First-principles data

* intermetallic Sr4IrIn (C2/c, monoclinic): r²SCAN 5d orbital population per Ir atom (occupied states) 8.8, barycentre of the filled part of the Ir 5d band referenced to the Fermi energy -1.94 eV, 5s orbital population per In atom (occupied states) 1.7, barycentre of the filled part of the In 5s band referenced to the Fermi energy -5.14 eV, 5p orbital population per In atom (occupied states) 3.4, barycentre of the filled part of the In 5p band referenced to the Fermi energy -0.94 eV